Task: estimate the LC-ωPBE-D3(BJ)/SMD//B3LYP-D4 result for the aqueous etch step in which H3PO4 breaks the Si-O bond of the Al-silicate cluster SiF3-OAl(OH)2(H2O) (1 M etchant, 3 more waters treated explicitly, associative channel) (remark: this method missed its lab check; includes the metal's uptake of water; the metal may hold too few waters; forms with a further bridge, which can be much lower, were left out).
Answer: Gibbs free energy of the third intermediate (adduct) relative to the separated reactants at 25 °C -29.0 kJ mol⁻¹, ΔG‡ of TS4 (H transfer) measured from the separated reactants at 25 °C -5.5 kJ mol⁻¹, G_rel of the 4th intermediate (adduct, 25 °C, separated reactants as reference) -29.1 kJ mol⁻¹, G_rel(TS5), separated-reactant reference, Si–O cleavage and H transfer, 25 °C 9.7 kJ mol⁻¹ and Gibbs free energy change from the separated reactants to the product complex at 25 °C -18.0 kJ mol⁻¹

Q: What does ωB97M-V/SMD//B3LYP-D4 give for the aqueous-phase hydrolysis of the Si-N linkage by water in the Si(NH2)3-N(CH3)SiH3 cluster representing SiCN (neat H₂O, associative path, 3 added explicit H₂O) (remark: this method missed its lab check)?
A: The Gibbs free energy of the third intermediate (adduct) relative to the separated reactants at 25 °C is 3.6 kJ mol⁻¹, the G_rel of the 4th intermediate (adduct, 25 °C, separated reactants as reference) is 28.4 kJ mol⁻¹ and the free energy of TS5 (Si-N bond breaking) at 25 °C with respect to the separated reactants is 34.1 kJ mol⁻¹.

Q: What does r2SCAN-D4/SMD//B3LYP-D4 give for H2O2-induced Ti–N bond breaking without O–O dissociation at an oxidized titanium nitride surface in water (cluster model: TiF3-NHTi(OH)3) (pathway with the entering group first bound to the metal, at 1 M etchant with 3 more explicit waters) (remark: this method missed its lab check; includes the metal's uptake of water; the metal may hold too few waters; forms with a further bridge, which can be much lower, were left out)?
A: The third-intermediate free energy relative to infinitely separated reactants (non-water ligand added to the metal, bond still intact, T = 25 °C) is -116.7 kJ mol⁻¹, the G(TS4) − G(separated reactants) for Ti-N cleavage at 25 °C is -99.1 kJ mol⁻¹ and the Gibbs free energy change from the separated reactants to the product complex at 25 °C is -185.4 kJ mol⁻¹.

Task: estimate the ωB97M-V/SMD//B3LYP-D4 result for the O-O-bond-conserving cleavage of the Si-N bond of Si(NH2)2F-N(SiH3)2 by anionic HO2⁻ in water (cluster model of silicon nitride) (1 M etchant, 3 more waters treated explicitly, associative channel) (remark: this method missed its lab check).
Answer: Gibbs free energy of the third intermediate (adduct) relative to the separated reactants at 25 °C -35.4 kJ mol⁻¹, ΔG‡ of TS4 (H transfer) measured from the separated reactants at 25 °C -13.7 kJ mol⁻¹, G_rel of the 4th intermediate (adduct, 25 °C, separated reactants as reference) -14.1 kJ mol⁻¹, G_rel(TS5), separated-reactant reference, Si–N cleavage and H transfer, 25 °C 40.9 kJ mol⁻¹ and Gibbs free energy change from the separated reactants to the product complex at 25 °C -30.0 kJ mol⁻¹

Q: What does r2SCAN-D4/SMD//B3LYP-D4 give for the aqueous cleavage of the Si-N bond of Si(OPO(OH)2)(OH)2-NHSiH3 (a cluster model of nitride in phosphoric acid) by HF with H3PO4 (3 further explicit waters, etchant at 1 mol/L, its parts already together, associative path) (remark: this method missed its lab check)?
A: The Gibbs free energy of the third intermediate (adduct) relative to the separated reactants at 25 °C is -56.6 kJ mol⁻¹, the G(TS4) − G(separated reactants) for Si-N cleavage at 25 °C is -31.6 kJ mol⁻¹ and the Gibbs free energy change from the separated reactants to the product complex at 25 °C is -102.1 kJ mol⁻¹.

Task: estimate the ωB97M-V/SMD//B3LYP-D4 result for hydrolytic Si–O cleavage facilitated by aqueous F⁻ in a Si(OSiH3)2F-OSiH3 cluster representing SiO2 (1 M etchant, 3 more waters treated explicitly, associative channel) (remark: this method missed its lab check).
Answer: Gibbs free energy of the third intermediate (adduct) relative to the separated reactants at 25 °C 51.9 kJ mol⁻¹

Task: estimate the ωB97M-V/C-PCM//B3LYP-D4 result for the aqueous cleavage of the B-O bond of B(OH)2-OSi(OH)3 (a cluster model of borosilicate glass) by HF (1 further explicit water, etchant at 1 mol/L, associative path) (remark: this method missed its lab check).
Answer: Gibbs free energy of the third intermediate (adduct) relative to the separated reactants at 25 °C 41.8 kJ mol⁻¹ and Gibbs free energy change from the separated reactants to the product complex at 25 °C 12.7 kJ mol⁻¹

Task: estimate the r2SCAN-D4/SMD//B3LYP-D4 result for neutral hydrolysis of the Si–O bond in the Hf silicate model cluster SiF3-OHf(OH)3 in water (neat H₂O, associative path, 3 added explicit H₂O) (remark: this method missed its lab check; includes the metal's uptake of water; the metal may hold too few waters; forms with a further bridge, which can be much lower, were left out).
Answer: Gibbs free energy of the third intermediate (adduct) relative to the separated reactants at 25 °C -32.4 kJ mol⁻¹, G_rel of the 4th intermediate (adduct, 25 °C, separated reactants as reference) -25.1 kJ mol⁻¹, free energy of TS5 (Si-O bond breaking) at 25 °C with respect to the separated reactants -9.6 kJ mol⁻¹ and Gibbs free energy change from the separated reactants to the product complex at 25 °C -47.9 kJ mol⁻¹

Task: estimate the r2SCAN-D4/SMD//B3LYP-D4 result for the aqueous cleavage of the Hf-O bond of Hf(OSiH3)2(OH)-OSiH3 (a cluster model of a silicate of Hf) by HF2⁻ (3 further explicit waters, etchant at 1 mol/L, a path on which the metal first binds the new group) (remark: this method missed its lab check; includes the metal's uptake of water; the metal may hold too few waters; forms with a further bridge, which can be much lower, were left out).
Answer: third-intermediate free energy relative to infinitely separated reactants (non-water ligand added to the metal, bond still intact, T = 25 °C) -87.8 kJ mol⁻¹, G(TS4) − G(separated reactants) for Hf-O cleavage at 25 °C -51.1 kJ mol⁻¹ and Gibbs free energy change from the separated reactants to the product complex at 25 °C -94.2 kJ mol⁻¹

Task: estimate the ωB97M-V/SMD//B3LYP-D4 result for the aqueous cleavage of the Si-N bond of SiF3-NHSi(OH)3 (a cluster model of silicon nitride) by F⁻ (3 further explicit waters, etchant at 1 mol/L, associative path) (remark: this method missed its lab check).
Answer: Gibbs free energy of the third intermediate (adduct) relative to the separated reactants at 25 °C -59.5 kJ mol⁻¹, G(TS4) − G(separated reactants) for Si-N cleavage at 25 °C -42.0 kJ mol⁻¹ and Gibbs free energy change from the separated reactants to the product complex at 25 °C -58.2 kJ mol⁻¹

Task: estimate the r2SCAN-D4/SMD//B3LYP-D4 result for the Si(NH2)2(OH)-NHSiH3 + H3PO4 reaction in water (Si–N bond breaking, silicon nitride cluster model) (1 M etchant, 2 more waters treated explicitly, associative channel) (remark: this method missed its lab check).
Answer: Gibbs free energy of the third intermediate (adduct) relative to the separated reactants at 25 °C -61.2 kJ mol⁻¹, G(TS4) − G(separated reactants) for Si-N cleavage at 25 °C -38.7 kJ mol⁻¹ and Gibbs free energy change from the separated reactants to the product complex at 25 °C -61.6 kJ mol⁻¹

Q: What does r2SCAN-D4/SMD//B3LYP-D4 give for Ge(OH)3–OGe(OH)3 + H3O⁺(aq) (Ge–O acid hydrolysis, GeO2 cluster model) (1 M etchant, 6 more waters treated explicitly, associative channel) (remark: this method missed its lab check; probably too high, as the hydronium must stay beside the bond)?
A: The Gibbs free energy of the third intermediate (adduct) relative to the separated reactants at 25 °C is 28.9 kJ mol⁻¹, the G(TS4) − G(separated reactants) for Ge-O cleavage at 25 °C is 33.6 kJ mol⁻¹ and the Gibbs free energy change from the separated reactants to the product complex at 25 °C is 8.6 kJ mol⁻¹.